Calculated properties

According to LAK ΔSCF on r2SCAN geometries, a Zn atom (neighbours O at 1.93, 1.93, 1.96 and 2.12 Å; nearest metal In at 2.86 Å) in amorphous InGaZnO4 (cooled at 270 K/ps) (defect-free, quenched sample 6) (remark: not checked against measurements; a learned potential made the glass) has a Zn 2p core-level binding energy shift relative to the Zn average in the defect-free film of -0.23 eV.